Computed values

Q: What does ωB97X-D3(BJ) give for Pt(CH3)(NH2)(CO)2 + NH3 → Pt(NH2)2(CO)2 + CH4 (gas-phase protonolysis)?
A: The ΔS‡(298 K, 1 bar) relative to separated reactants on the singlet surface is -147.1 J/(mol K) and the ZPE contribution to ΔH‡ relative to the separated reactants on the singlet surface is -8.6 kJ/mol.

Task: estimate the ωB97X-D3(BJ) result for the ligand redistribution HfH3(CH3O)(g) + AlH3(g) → HfH4(g) + AlH2(CH3O)(g).
Answer: ΔS‡(298 K, 1 bar) relative to separated reactants on the singlet surface -151.2 J/(mol K) and ZPE contribution to ΔH‡ relative to the separated reactants on the singlet surface 13.6 kJ/mol

Task: estimate the ωB97X-D3(BJ) result for the gas-phase protolysis Pt(CH3)2(cod) + CH3CH(CH3)OH → Pt(CH3CH(CH3)O)(CH3)(cod) + CH4 (cod: 1,5-cyclooctadiene).
Answer: ΔS‡(298 K, 1 bar) relative to separated reactants on the singlet surface -197.2 J/(mol K) and ZPE contribution to ΔH‡ relative to the separated reactants on the singlet surface -7.0 kJ/mol

Q: What does ωB97X-D3(BJ) give for the gas-phase abstraction Ta(CH3)3Cl2 + CH3 → Ta(CH2)(CH3)2Cl2 + CH4?
A: The ΔS‡(298 K, 1 bar) relative to separated reactants on the doublet surface is -120.2 J/(mol K) and the ΔE_ZPE (doublet TS minus separated reactants) is -1.3 kJ/mol.

Q: What does ωB97X-D3(BJ) give for the gas-phase abstraction Cu(iPr-amd) + NH2 → Cu(CH3CH(CH3)NC(CH3)NC(CH3)CH3) + NH3 (iPr-amd: N,N'-diisopropylacetamidinate)?
A: The ΔS‡(298 K, 1 bar) relative to separated reactants on the doublet surface is -162.1 J/(mol K) and the ΔE_ZPE (doublet TS minus separated reactants) is 5.5 kJ/mol.

Q: What does ωB97X-D3(BJ) give for the ligand redistribution SiHCl(CH3)2(g) + SiH4(g) → SiH2ClCH3(g) + SiH3CH3(g)?
A: The ΔS‡(298 K, 1 bar) relative to separated reactants on the singlet surface is -157.6 J/(mol K) and the ZPE contribution to ΔH‡ relative to the separated reactants on the singlet surface is 10.5 kJ/mol.

Task: estimate the ωB97X-D3(BJ) result for vapor-phase H2S addition to OsO4 producing OsO3(OH)(SH).
Answer: ΔS‡(298 K, 1 bar) relative to separated reactants on the singlet surface -135.9 J/(mol K) and ZPE contribution to ΔH‡ relative to the separated reactants on the singlet surface 1.1 kJ/mol

Task: estimate the ωB97X-D3(BJ) result for the oxidative addition reaction Ni(CO)3 + H2S → NiH(SH)(CO)3 in the gas phase.
Answer: ΔS‡(298 K, 1 bar) relative to separated reactants on the singlet surface -135.3 J/(mol K) and ZPE contribution to ΔH‡ relative to the separated reactants on the singlet surface 3.0 kJ/mol

Q: What does ωB97X-D3(BJ) give for the gas-phase ligand exchange Ir(hfac)(CO)2 + Al(CH3)3 → Ir(CH3)(CO)2 + Al(hfac)(CH3)2 (hfac: hexafluoroacetylacetonate)?
A: The ΔS‡(298 K, 1 bar) relative to separated reactants on the singlet surface is -198.1 J/(mol K) and the ZPE contribution to ΔH‡ relative to the separated reactants on the singlet surface is 4.6 kJ/mol.

Q: What does ωB97X-D3(BJ) give for the gas-phase protolysis SiH(N(CH3)2)3 + CH3OH → Si(N(CH3)2)3(OCH3) + H2?
A: The ΔS‡(298 K, 1 bar) relative to separated reactants on the singlet surface is -184.4 J/(mol K) and the ZPE contribution to ΔH‡ relative to the separated reactants on the singlet surface is -1.8 kJ/mol.

Task: estimate the ωB97X-D3(BJ) result for the abstraction Ta(CH3O)5(g) + O(g) → Ta(CH3O)4(HCHO)(g) + OH(g).
Answer: S(TS) − S(separated reactants) at 298 K and 1 bar on the triplet path -139.6 J/(mol K) and zero-point energy contribution to the activation enthalpy relative to the separated reactants on the triplet pathway -8.5 kJ/mol

Q: What does PBE0-D3(BJ) give for the gas-phase reaction BH2N(C(CH3)(NCH(CH3)2))(CH(CH3)2) → CH3CH(CH3)NC(CH3)NC(CH3)CH3 + BH3 (remark: the same calculation in ωB97M-V missed its lab check on main-group barriers; the saddle lies below the separated products)?
A: The ΔS‡(298 K, 1 bar), single step is -30 J/(mol K).

Task: estimate the ωB97X-D3(BJ) result for SiHCl3 + CH3CH2OH → SiHCl2OCH2CH3 + HCl (gas-phase protonolysis).
Answer: ΔS‡(298 K, 1 bar) relative to separated reactants on the singlet surface -174.5 J/(mol K) and ZPE contribution to ΔH‡ relative to the separated reactants on the singlet surface -0.9 kJ/mol

Q: What does ωB97X-D3(BJ) give for the gas-phase reaction CoCp(CO)2 + Si(OH)(OSiH3)3 → Co(OH)(CO)2 + Si(OSiH3)3(cyclo[CHCHCHCHCH]) (second reactant: a molecular model of a lone silanol; surface modeled: silica) (remark: another of the model's groups binds in the highest saddle, which may lie too low)?
A: The S(TS) − S(separated reactants) at 298 K and 1 bar on the triplet path is -221.7 J/(mol K) and the zero-point energy contribution to the activation enthalpy relative to the separated reactants on the triplet pathway is -3.2 kJ/mol.

Task: estimate the ωB97X-D3(BJ) result for the ligand redistribution Mo(C2H5)Cl3(g) + Zn(C2H5)2(g) → Mo(C2H5)2Cl2(g) + Zn(C2H5)Cl(g).
Answer: S(TS) − S(separated reactants) at 298 K and 1 bar on the triplet path -214.9 J/(mol K) and zero-point energy contribution to the activation enthalpy relative to the separated reactants on the triplet pathway 3.1 kJ/mol

Q: What does ωB97X-D3(BJ) give for Sn(NH2)Cl3 + NH3 → Sn(NH2)2Cl2 + HCl (gas-phase protonolysis)?
A: The ΔS‡(298 K, 1 bar) relative to separated reactants on the singlet surface is -155.9 J/(mol K) and the ZPE contribution to ΔH‡ relative to the separated reactants on the singlet surface is -3.4 kJ/mol.